First-principles data

Compound; Theory; Cl-Si distance in the transition state (breaking bond) [Å]; Magnitude of the transition state's imaginary frequency (rigid slab) [cm-1]; Net Bader charge on the adsorbate in the transition state [e]; Zero-point correction to the forward barrier [eV]
the reaction SiClI* → SiI* + Cl* on Si-terminated Mo5Si3(110); rev-vdW-DF2; 3.01; 79; -0.68; -0.01